DFT results

rev-vdW-DF2 run on atomic I adsorbed on Ru(0001) precovered with 3.1 Me-amd per nm², 1.59 nm² cell, Me-amd: N,N'-dimethylacetamidinate (remark: this method missed its lab check on clean surfaces; the clean surface's cell may differ in width) finished: change in adsorbate binding energy from the clean surface (positive = weakened, negative = strengthened) = 0.50 eV
r2SCAN+rVV10//rev-vdW-DF2 run on Mo(PhEt)2 adsorbed on Mo(110) precovered with 9.1 CO per nm², 1.75 nm² cell, PhEt: ethylbenzene (remark: the same calculation in rev-vdW-DF2 missed its lab check on clean surfaces; includes a transfer of charge that depends on the cell, and is probably overstated; it binds differently on the clean surface) finished: change in adsorbate binding energy from the clean surface (positive = weakened, negative = strengthened) = 0.13 eV
RPBE//rev-vdW-DF2 run on Rh(acac)(cod) adsorbed on Rh(211) precovered with 4.5 Si per nm², 1.78 nm² cell, acac: acetylacetonate, cod: 1,5-cyclooctadiene (remark: the same calculation in rev-vdW-DF2 missed its lab check on clean surfaces; the clean surface was searched harder than the layer; it binds differently on the clean surface) finished: change in adsorbate binding energy from the clean surface (positive = weakened, negative = strengthened) = -0.04 eV
r2SCAN+rVV10//rev-vdW-DF2 run on Ir(cyclo[C(CH₂)CHCHCHCH]) on O-precovered Ir(211) (3.7 O atoms/nm²), A = 1.09 nm² (remark: the same calculation in rev-vdW-DF2 missed its lab check on clean surfaces; an adsorbate's ring lies on the surface, and has nearly left its metal; it binds differently on the clean surface) finished: change in adsorbate binding energy from the clean surface (positive = weakened, negative = strengthened) = 1.07 eV